DFT results

Crystal, Space group, Theory, Result
triclinic LiHI3, No. 2, r2SCAN+rVV10, effective mass m_n* for electrons 3° away from [110] 2.1 m0; effective mass m_n* for electrons 12° away from [1−10] 4.0 m0; m_e* at 3° from the ab-plane normal 36 m0
orthorhombic YGd7O12, No. 24, r2SCAN meta-GGA, c-axis electron effective mass 0.64 m0; m_e* along b 0.64 m0; electron effective mass along [100] 0.65 m0
triclinic C19H14F3N3, No. 2, r2SCAN+rVV10, electron effective mass at 7° from the a axis 4.3 m0; m_e* at 9° from the ab-plane normal 13 m0; conduction-band effective mass 11° off the ac-plane normal 41 m0
trigonal TlKF4, No. 144, r2SCAN meta-GGA, effective mass of electrons in the (001) plane 0.59 m0; c-axis electron effective mass 0.58 m0
K-phase YSiO2N, No. 15, r2SCAN meta-GGA, electron effective mass at 12° from the a axis 0.51 m0; m_e* along b 0.53 m0; m_e* at 12° from the ab-plane normal 0.65 m0
K2Na3H5, C2/m, r2SCAN meta-GGA, electron effective mass at 10° from the a axis 0.35 m0; electron effective mass perpendicular to that direction 0.91 m0
trigonal OsAlPbO6, No. 149, r2SCAN meta-GGA, effective mass of electrons in the (001) plane 1.6 m0; c-axis electron effective mass 0.45 m0
Ba2SrReO6, R-3, r2SCAN meta-GGA, effective mass of electrons in the (001) plane 4.0 m0; c-axis electron effective mass 1.4 m0
monoclinic HfCs2Cl8, No. 12, r2SCAN+rVV10, effective electron mass at 15° to the a* axis 0.56 m0
monoclinic Ca2B6O11 (dicalcium hexaborate), No. 14, r2SCAN meta-GGA, conduction-band effective mass at 15° from the c axis 0.55 m0; m_e* along b 0.74 m0; effective electron mass at 15° to the a* axis 0.78 m0
monoclinic RbFeP2O7 (rubidium iron pyrophosphate), No. 14, r2SCAN+U, effective mass m_n* for electrons 3° away from [101] 28 m0
orthorhombic MgP8N14, No. 63, r2SCAN meta-GGA, c-axis electron effective mass 0.37 m0; m_e* along b 1.1 m0; electron effective mass along [100] 1.2 m0